First-principles data

1. lanthanum copper arsenide LaCu₆As₂ (space group #123): SevenNet-0 (machine-learned potential) E_f -0.31 eV/atom
2. molybdenum indium carbide Mo₂In₂C (space group #194): DFT (PBEsol) E_f -0.08 eV/atom
3. bismuth vanadium fluoride BiVF₆ (space group #225): DFT (r2SCAN) E_f -2.85 eV/atom
4. VPd5As (space group P4/mmm): DFT-LDA E_f -0.30 eV/atom
5. ordered Zr₀.₅Ti₀.₅MnCu₄Ga₂ (space group #139): DFT (r2SCAN) E_f -0.21 eV/atom
6. cadmium indium bismuth telluride CdInBiTe (space group #160): DFT (r2SCAN) E_f -0.30 eV/atom
7. yttrium manganese tin silicide YMn₂SnSi (space group #107): MACE-MPA-0 (machine-learned potential) (remark: not the ground state) E_f -0.38 eV/atom
8. Ca2MgCu2 (space group Immm): DFT-LDA (remark: doubtful: it includes the strain energy of another functional's geometry) E_f -0.11 eV/atom
9. AgZnF3 (space group Pm-3m): hybrid DFT (HSE06) (remark: doubtful: it includes the strain energy of another functional's geometry) E_f -1.91 eV/atom
10. Pt6Mn5Ru (space group C2/m): DFT (r2SCAN) (remark: not the ground state; doubtful) E_f -0.42 eV/atom
11. RbTlZn2P2 (space group P-3m1): hybrid DFT (HSE06) (remark: doubtful: it includes the strain energy of another functional's geometry) E_f -0.28 eV/atom
12. orthorhombic CaTiO3 (space group Pnma): MACE-MPA-0 (machine-learned potential) E_f -3.30 eV/atom; vs expt.: formation enthalpy = -1660.8 kJ/mol, or -3.4426 eV/atom (perovskite, 298 K)
13. Mo-Rh-Ni-Ag compound MoRhNiAg (space group #99): hybrid DFT (HSE06) (remark: doubtful: it includes the strain energy of another functional's geometry) E_f 0.35 eV/atom
14. CuPbH6 (space group R-3m): DFT (PBEsol) E_f 0.39 eV/atom
15. V₂MnBaK₂O₈ (space group #164): N12 (remark: doubtful: it includes the strain energy of another functional's geometry) E_f -2.27 eV/atom
16. La₂NAs (space group #123): MACE-MPA-0 (machine-learned potential) E_f -1.12 eV/atom
17. strontium indium silicide Sr₂In₆Si (space group #164): r²SCAN+rVV10+SOC E_f -0.33 eV/atom
18. LaCdSrBaTe₄ (space group #74), Imma-ordered, unlike-pair fraction 100%: hybrid DFT (HSE06) (remark: doubtful: it includes the strain energy of another functional's geometry) E_f -1.47 eV/atom
19. Ca-Pt-In-Sn compound CaPt₄In₂Sn (space group #166): DFT (r2SCAN) (remark: doubtful: it relaxed to a cell whose proportions differ from the given one's by over 8%) E_f -0.60 eV/atom
20. cesium rubidium tin iodide CsRbSnI₆ (space group #129): DFT-LDA E_f -1.27 eV/atom
21. Mg2HfZrRh2Ga2 (space group P-4m2): DFT (r2SCAN) E_f -0.54 eV/atom
22. iron nickel silicide Fe₃NiSi₄ (space group #146): DFT-LDA E_f -0.67 eV/atom
23. NaAg3HfTe4 (space group P-43m): DFT (r2SCAN) E_f -0.59 eV/atom
24. ordered Ga₀.₄In₀.₆N (space group #12): DFT-LDA (remark: doubtful: it includes the strain energy of another functional's geometry) E_f -0.27 eV/atom